DFT results

* TiMoSi2C4 in P3m1, #156, at 16 GPa: DFT-PBEsol V/N 10.8 Å3/atom
* CaMnCr4Se8 in F-43m, #216, -1% uniaxial strain along [111]: HISS calculated Eg 1.57 eV
* Na2SrPbCl6 in R3, #146, on the lattice of Na2SrPbBr6: DFT-PBEsol ε(0) 13.8
* zinc titanium nitride in P3m1, #156: DFT-PBEsol C44 45.69 GPa
* AcLaTl2Se3S in Pm, #6: SG4 V/N 31.1 Å3/atom
* Cs2Li4BiSb in Pmm2, #25: DFT-HSE06 calculated Eg 1.11 eV
* WTiSi2C4 in P3m1, #156: HSEsol V/N 11.4 Å3/atom
* L12 Co3Pt: DFT-PBEsol ΔHf -0.04 eV per atom